Computed values

## Si occupying one Hf lattice site in an orthorhombic-phase Hf$_{0.5}$Zr$_{0.5}$O$_{2}$ stack with W(001) contacts on both sides, distance 1.0 Å to the electrode's outermost atomic plane, interface 1, bonds to 6 O, 7.5×10¹³ cm⁻²
r²SCAN results
remark: one site in one model; the defect moves or rebonds away from this site; includes a wider rearrangement of the stack; only its sign was checked against measurements
change in the barrier to electrons at the gate electrode (positive when the effective work function goes up): 0.15 eV

## otherwise clean GaN(11-20), reaction H2O(g) + CH3* → OH* + CH4(g) (exchange with a surface group; the molecule's H atom bonds to the surface group's C atom, and the rest of the molecule stays on the surface) at a surface Ga atom, a neighbouring N bears H, 1.14 nm² cell
r2SCAN+rVV10 results
remark: the saddle covers only part of the step
outward dipole moment of the cell at the transition state relative to the unreacted surface: 0.14 e Å

## Mo((CH3)3CNH)(NH) adsorbed on Mo/N-terminated β-Mo2N(001)
rev-vdW-DF2 results
shortest bond from adsorbate Mo to surface Mo: 2.61 Å
nearest surface Mo distance from adsorbate N: 2.07 Å
length of the longest C-C bond within the adsorbed species: 1.54 Å
d$_{max}$(Mo-N) within the adsorbate: 2.11 Å
adsorbate C–N bond length: 1.50 Å

## gaseous BCl2(OiPr)
PBE0-D3(BJ) results
dipole moment: 2.76 D
HOMO energy, E$_{HOMO}$: -8.82 eV
computed E$_{gap}$ (HOMO-LUMO): 8.50 eV
zero-point correction: 278.4 kJ/mol
entropy at 298 K and standard pressure: 388 J/(mol K)
harmonic frequency of the mode with the highest IR intensity: 1429 1/cm

## monoclinic (P21/c) Hf0.5Zr0.5O2 with Al on 6.25% of the cation sites, Ce on 3.12% of the cation sites and compensating vacancies on 1.56% of the O sites, stress-free, one quasi-random Zr15Hf14Al2CeO63 cell
HSE06 on r2SCAN+rVV10 geometries results
remark: not checked against measurements
relative energy (polar Pca2_1 phase = 0): -58.1 meV per formula unit

## the gas-phase dissociative ionization e⁻ + HfS2 → HfS⁺ + S + 2 e⁻
CCSD(T)//ωB97X-D3(BJ) results
remark: not checked against measurements
thermochemical reaction threshold ΔE(0 K): 12.04 eV

## β-Si3N4 (P63/m), P on Si's site next to interstitial H, charge 0, Cs symmetry, local vibrational mode: the highest of 3, mainly a stretch of N-H
r²SCAN results
fraction of the mode's kinetic energy localized on the defect's H atom: 0.94
fractional contribution to the kinetic energy of the mode from one nitrogen atom located 1.00 Å from the defect hydrogen: 0.06
angle between the c axis and the displacement of the defect H atom: 90 °

## Br2 adsorbed on Ru(0001), with a quarter layer of O in hcp hollows (2×2), coverage 0.99 per nm², reacted: split into 2 × Br (on Ru), 1 Br-Br bond opened
r2SCAN+rVV10 results
ΔE$_{c}$,nl on adsorption (nonlocal dispersion term): -0.50 eV

## gas-phase ion-pair formation e⁻ + SiCl(NMe2)3 → SiCl(NMe2)2⁺ + NMe2⁻ + e⁻
PBE0-D3(BJ)//ωB97X-D3(BJ) results
remark: not checked against measurements
thermochemical reaction threshold ΔE(0 K): 9.45 eV

## two-atom system of uncharged La and Os in free space, energies in the center-of-mass system, classical scattering by the repulsive branch of the lowest state identified
scalar-relativistic CCSD(T) results
remark: not checked against measurements
momentum-transfer cross section at 100 eV: 5.39 Å²
momentum-transfer cross section at 300 eV: 3.72 Å²

## gas-phase reaction Ge(NEt2)4 + NH3 → Ge(NH2)(NEt2)3 + HNEt2
PBE0-D3(BJ) results
absolute value of the TS imaginary frequency: 1148 1/cm
d$_{TS}$(N-H), breaking bond: 1.349 Å
d$_{TS}$(Ge-N), breaking bond: 2.031 Å
forming N-H bond length in the transition state: 1.216 Å
forming Ge-N bond length in the transition state: 2.209 Å

## a-InGaZnO$_{4}$ at a low density of 5.24 g/cm³, In atom (with a share of the trapped electrons; neighbours O at 2.15, 2.26 and 2.30 Å; nearest metal In at 2.97 Å; 2.27 Å from the defect) at an O vacancy holding one H (charge -1; as H on metal; the missing O was bonded to 2 In and 2 Zn; nearest metals Zn at 2.1 Å, In at 2.2 Å, In at 2.3 Å, Zn at 2.3 Å and Ga at 3.4 Å)
LAK ΔSCF on r2SCAN geometries results
remark: not checked against measurements; a learned potential made the glass; it may ionize in a larger cell; metals trap two of the electrons, and in HSE06 such forms are almost never as stable as charge +1; without the cell's charged background, about 0.2 eV higher per unit of positive charge
In 3d core-level binding energy shift relative to the In average in the defect-free film: -0.20 eV

## the reaction SiI3* → SiI2* + I* on Si/Ti-terminated C54-TiSi2(131) (axes a < b < c)
RPBE//rev-vdW-DF2 results
remark: the path may rise further; the barrier may be far too high, as the path may not begin at the reactant's lowest pose; only an estimate, as no saddle converged; further bonds break past the saddle
forward activation barrier from the adsorbed reactant: 0.31 eV

## bare TiN(100) versus methylated amorphous SiO2 (a model of SiOCH), with 2.8 Si-CH3 and 1.4 OH per nm², initial uptake of bis(ethylcyclopentadienyl)ruthenium after the inhibitor trimethoxy(phenyl)silane (100 Pa; a layer with a one-molecule gap in each cell wherever it stays), 10 Pa precursor partial pressure
transition-state theory on optB88-vdW//r2SCAN+rVV10 (no better than guessing on published processes) results
remark: r2SCAN+rVV10 missed its lab check on sticking probabilities; first steps on ideal surfaces, not a film's selectivity; one patch of a glass that a learned potential made; the limits are for a further step that takes 1 s or no time; the slab may have a lower form; this approach missed its lab check on selectivity; uptake on SiOCH may be too high; uptake on TiN(100) is rough
lower bound on log₁₀(r_TiN(100)/r_SiOCH) at 150 °C: 12.6
lower bound on log₁₀(r_TiN(100)/r_SiOCH) at 250 °C: 8.8
lower bound on log₁₀(r_TiN(100)/r_SiOCH) at 350 °C: 6.6
upper estimate of the log10 relative uptake rate, TiN (100) versus SiOCH, at 150 °C: 18.1
upper estimate of the log10 relative uptake rate, TiN (100) versus SiOCH, at 250 °C: 11.1
upper estimate of the log10 relative uptake rate, TiN (100) versus SiOCH, at 350 °C: 8.6

## rutile phase of TiO$_{2}$, (110) film strained 25% of the way to the lattice of WO2, space group Imma, the ideal rutile cell's axes a ≤ b
DFT-LDA results
remark: not checked against measurements
a-axis length: 4.598 Å
unit-cell edge length b: 4.598 Å
unit cell parameter c: 2.878 Å
V per formula unit: 30.43 Å3
largest deviation of α, β or γ from 90°: 0.8 °

## 2H-MoS2 (P63/mmc), N on S's site next to a vacancy of S, 2H polytype, at the measured lattice, charge +1
r²SCAN results
Mo Bader charge averaged over 3 atoms located 1.9 Å from the center of the defect: 1.39 e
S Bader charge averaged over 6 atoms located 3.3 Å from the center of the defect: -0.64 e
S Bader charge averaged over 6 atoms located 3.7 Å from the center of the defect: -0.60 e

## Ge (No. 227), interstitial lithium at an intrinsic stacking fault on the (111) plane, net charge +1 e
HSE06 on r2SCAN geometries (VASP) results
remark: not checked against measurements; the reference site may not be converged
segregation energy at the lowest-energy site in the fault (negative = bound): -0.100 eV

## hydroxylated monoclinic HfO2(-111), with 2.3 terminal OH and 2.3 bridging OH per nm², reaction O-H* + Hf(MeCp)2Me(OMe) → O-Hf(MeCp)2(OMe)* + CH4 (first ligand exchange), 1.31 nm² cell
r2SCAN+rVV10 results
remark: not checked against measurements
E$_{ads}$ of the unreacted molecule (negative = bound): -1.59 eV
energy change from the separated reactants to the separated products, at the energetically preferred site found: -3.40 eV

## B2 CaCd (Pm-3m), r2SCAN structure
GGA-PBEsol results
ρ₀ × λ, isotropic constant electron mean free path: 10.8 ×10⁻¹⁶ Ω m²

## Ir(111), with a quarter layer of O in fcc hollows (2×2), etch step HBr(g) → Br (on 1 Ir) + H (on 1 O) (HBr splitting its H-Br bond, starting over Ir and O), lateral cell area of 1.02 nm²
RPBE//r2SCAN+rVV10 results
remark: not checked against measurements
adsorption energy E$_{ads}$ prior to reaction, with negative values for exothermic adsorption: 0.01 eV
E(product) − E(separated reactants): -0.69 eV

## two-atom system of uncharged B and Au in free space, energies in the center-of-mass system, classical scattering by the repulsive branch of the lowest state identified
scalar-relativistic r2SCAN results
remark: not checked against measurements
momentum-transfer cross section at 100 eV: 2.60 Å²
momentum-transfer cross section at 300 eV: 1.56 Å²
momentum-transfer cross section at 1000 eV: 0.757 Å²
momentum-transfer cross section at 3000 eV: 0.344 Å²

## hexagonal La$_{2}$O$_{3}$, O vacancy, charge +1, spin 1/2, on the O site with 6 La at a mean 2.73 Å, about D3d symmetry, nucleus: La with 7 O at 2.35 to 2.75 Å, 3.82 Å from the atom with the most spin, mean of 6 alike
HSE results
remark: the isotropic part lacks core polarization
smallest-magnitude principal value of the ¹³⁹La hyperfine tensor: 9.83 MHz
principal ¹³⁹La hyperfine coupling of second-largest magnitude: 9.90 MHz
lanthanum-139 principal hyperfine constant A$_{zz}$ (largest in magnitude): 10.4 MHz

## AlN (P63mc), wurtzite structure, in uniaxial strain normal to (11-20), lateral lattice held
r²SCAN results
remark: not checked against measurements; approximate; only a few wavevectors were tested
true stress at the onset of the first instability (elastic): 50.8 GPa
tensile engineering strain at first instability: 23.6 %

## two-atom system of uncharged V and Rb in free space, head-on approach along the lowest potential curve found, at the stated c.m. energy
scalar-relativistic Hartree-Fock results
remark: not checked against measurements
distance of closest approach r$_{0}$ at E = 3000 eV: 0.3901 Å

## 4H-SiC (P63mc), interstitial N, 4H polytype, charge 0, spin 1/2, about Cs symmetry
DD-PBE0 on HSE06 geometries results
summed spin population Σρ(C): 0.81 electrons
summed spin population Σρ(N): 0.07 electrons
summed spin population Σρ(Si): 0.12 electrons

## one palladium atom on a free-standing graphene sheet with a single carbon vacancy
rev-vdW-DF2 on r2SCAN+rVV10 geometries results
remark: not checked against measurements; leaving the opening costs more
energy barrier for passing through the monolayer from the landing site: 3.28 eV

## amorphous In-Ga-Zn-O (In:Ga:Zn = 2:1:2), Zn atom (bonded to 4 O; 3.85 Å from the defect) at an O vacancy (charge +2; the missing O was bonded to 3 In and 1 Zn; nearest metals In at 2.1 Å, Zn at 2.1 Å, In at 2.3 Å, In at 2.7 Å and In at 3.3 Å)
r²SCAN results
remark: not checked against measurements; a learned potential made the glass; without the cell's charged background, about 0.2 eV higher per unit of positive charge; with the core hole its sign may differ
initial-state chemical shift of the Zn 1s binding energy from its mean in the defect-free film: 0.17 eV
initial-state Zn 1s core-level shift (CLS) from the same atom's binding energy in the pristine structure: 0.25 eV

## Cl substituting for Co at the coincidence interface of B20 CoSi(001) with two sheets of graphene, substituting for Co 0.7 Å from the interface plane, one solute atom per 0.77 nm², matched at 4:15 surface cells, rotated by 15°, graphene strained by 0.8% and -3%
r2SCAN+rVV10 results
remark: not checked against measurements; an idealized interface, with no sites tried inside the graphene; may not be fully relaxed; the host has moments that may be an artifact; the interface was relaxed in a higher electronic state; the solute relaxes over 1 Å off that site
segregation energy from substitutional solution in the CoSi bulk (negative when the solute is bound): -6.09 eV

## Si (No. 227), uniaxial tension along [100] superimposed on a constant hydrostatic tensile stress of 2 GPa, other stress components relaxed, stress and strain relative to the hydrostatic state
RPBE results
remark: not checked against measurements
ideal tensile strength σ$_{ideal}$ at the first Cauchy stress maximum: 24.2 GPa
nominal tensile strain at the stress maximum: 27.5 %

## initially clean Cu(111) after adsorption of 6.1 N atoms per nm², lateral cell area of 0.66 nm²
r2SCAN+rVV10 results
remark: a rebuilt layer, which a real surface needn't reach
n$_{bb}$,broken per simulation cell: 14

## interstitial N at the Σ11 (113)[1-10] symmetric tilt grain boundary in L12 Al3Sc, one segregated atom for every 1.11 nm² of boundary
r²SCAN results
remark: not checked against measurements
effect of solute on work of separation, per solute atom, Rice-Wang (positive = cohesion-enhancing, negative = embrittling), without solute rearrangement to other surface sites: 0.01 eV
solute-induced change in work of separation, without solute migration to a more stable surface site: 0.00 J/m²
free-surface segregation energy of an interstitial solute in bulk Al$_{3}$Sc, solute at its post-cleavage position without relocation (negative if favourable): -0.68 eV

## amorphous In-Ga-Zn-O (In:Ga:Zn = 2:2:1), In atom (with a share of the trapped electrons; neighbours O at 2.06, 2.13 and 2.32 Å; nearest metal In at 2.83 Å; 2.84 Å from the defect) at interstitial H (charge -1; as a hydroxyl; nearest metals Ga at 2.4 Å, Zn at 2.4 Å, Ga at 2.6 Å, In at 2.8 Å and Zn at 2.9 Å)
r²SCAN results
remark: not checked against measurements; a learned potential made the glass; it may ionize in a larger cell; metals trap two of the electrons, and in HSE06 such forms are almost never as stable as charge +1; without the cell's charged background, about 0.2 eV higher per unit of positive charge; with the core hole its sign may differ
initial-state chemical shift of the In 1s binding energy from its mean in the defect-free film: 0.15 eV
initial-state In 1s core-level shift (CLS) from the same atom's binding energy in the pristine structure: 0.12 eV